First-principles data

crystal; system; method; result
activated complex in the gas-phase protolytic reaction between Sn(CH3)4 and HCOOH that yields Sn(HCOO)(CH3)3 and CH4; singlet PES; ωB97X-D3(BJ); "breaking Sn–C bond length 2.38 Å; Mayer bond order of the scissile tin–carbon bond 0.57; breaking H–O bond length 1.33 Å; Mayer bond order of the scissile hydrogen–oxygen bond 0.38; r_Sn–O (forming bond) 2.50 Å; Mayer bond index for the forming Sn-O bond 0.31"
gaseous SnMe3(NiPr2); name: (diisopropylamido)trimethyltin; ωB97X-D3(BJ); "Sn–C distance (center to ligand) 2.139 Å; d(Sn–N) 2.027 Å; minimum C-Sn-C angle 109 °; widest C–Sn–C angle 110 °; min ∠C-Sn-N 105 °; largest angle subtended at Sn by C and N 112 °"